Compound, Space group, Case, Functional, Electron affinity [eV]
CaF2, Pmc21, "(010) surface, 4.2 Å film", PBE, 2.60
monoclinic In2GaPAs2(010), "Cm, monoclinic", film thickness 8.3 Å, PBE0@PBE, 3.31
orthorhombic Cd2ZnSeTe2(010), "Imm2, orthorhombic", film thickness 8.7 Å, PBE, 3.81
diamond cubic elemental silicon(001), "Fd-3m, cubic", H-terminated 12.3 Å slab, SCAN, 3.83